Simulation summary

With PBEsol, we obtain for Mg13Ag12Al4Ge16 (I-43m) a calculated band-gap energy of 0.00 eV.

Calculations on CaAsPO₆ (P-6c2, no. 188) with DD-r²SCANH with spin-orbit coupling yield a calculated band-gap energy of 8.17 eV.

Calculations on HfGe₂N₄ (R-3m, no. 166) with HSE06+D3 yield a calculated band-gap energy of 2.66 eV.

With r²SCAN, we obtain for PaS (Fm-3m, no. 225) a calculated band-gap energy of 0.00 eV.

With an optimally tuned hybrid with spin-orbit coupling, we obtain for Zn2SnON2 (I-4m2) a calculated band-gap energy of 1.44 eV.

Calculations on CsBaSb (Pnma, no. 62) with HSE06 yield a calculated band-gap energy of 1.89 eV.

Calculations on Sr₄SnBi₄ (P-43n, no. 218) with r²SCAN+rVV10 (remark: without spin-orbit coupling) yield a calculated band-gap energy of 0.31 eV.

Calculations on As2O5 (P41212) with HSE06 yield a calculated band-gap energy of 3.66 eV.

Calculations on K₄Hf₂(O₂)F₁₀ (C2/m, no. 12) with HSE06 yield a calculated band-gap energy of 6.21 eV.

With HSE06, we obtain for Cs2Hg2ZnSnSb4 (P42/mcm) a calculated band-gap energy of 0.00 eV.

With r²SCAN+rVV10, we obtain for Fr₄Pd (Cmcm, no. 63) a calculated band-gap energy of 0.00 eV.

Calculations on ScSiO₂N (C2/m, no. 12) with DD-r²SCANH yield a calculated band-gap energy of 4.59 eV.

Calculations on Zr₃TiO₈ (I-42m, no. 121) with HSE06 yield a calculated band-gap energy of 5.13 eV.

Calculations on Na₄SrBi₂ (I4₁/amd, no. 141) with G0W0 with spin-orbit coupling yield a calculated band-gap energy of 0.77 eV.

With G0W0 with spin-orbit coupling, we obtain for HgCdZn₂S₄ (I-42m, no. 121) a calculated band-gap energy of 2.20 eV.

Calculations on MgSn₃Te₄ (R3m, no. 160) with HSE06 yield a calculated band-gap energy of 1.05 eV.

Calculations on Cs₄BaSr₃Sb₃AsO₁₂ (P3, no. 143) with G0W0 with spin-orbit coupling yield a calculated band-gap energy of 5.02 eV.

With HSE06, we obtain for Mg₂FeH₆ (magnesium iron hydride) (Fm-3m, no. 225) a calculated band-gap energy of 4.26 eV.

With HSE06, we obtain for Ag₆SiO₄(SO₄) (I4₁/amd, no. 141) a calculated band-gap energy of 0.90 eV.

With PBE0, we obtain for LuZnF₅ (C2/c, no. 15) a calculated band-gap energy of 8.53 eV.

With r²SCAN, we obtain for Zr₃MoC₄ (R-3m, no. 166) a calculated band-gap energy of 0.00 eV.

Calculations on PbMoO4 (I41/amd) with r²SCAN yield a calculated band-gap energy of 3.23 eV.

With HSE06, we obtain for Ca₉Mg₂Si₂Te₇ (I4/mmm, no. 139) a calculated band-gap energy of 0.46 eV.

Calculations on Sc₄Nb₅C₄N₅ (I4mm, no. 107) with r²SCAN yield a calculated band-gap energy of 0.00 eV.

With HSE06, we obtain for Ca₃Si₂C₂ (Cmmm, no. 65) a calculated band-gap energy of 0.00 eV.

With HSE06, we obtain for Ag₂ZnPtO₄ (P-31m, no. 162) a calculated band-gap energy of 0.98 eV.

With HSE06, we obtain for RbSiAsTe (P6₃mc, no. 186) a calculated band-gap energy of 2.34 eV.

Calculations on Ni₃CdZn₂Al₁₂ (P4/mmm, no. 123) with r²SCAN yield a calculated band-gap energy of 0.00 eV.

With HSEsol, we obtain for CsSn3SiB7N7F11 (P1) a calculated band-gap energy of 5.22 eV.

Calculations on LiHf₂N₃ (Immm, no. 71) with r²SCAN yield a calculated band-gap energy of 1.03 eV.

Calculations on FeGeS (Pmn2₁, no. 31) with HSE06 yield a calculated band-gap energy of 1.28 eV.

Calculations on Be₃AlTi₄N₇ (P3m1, no. 156) with r²SCAN yield a calculated band-gap energy of 0.00 eV.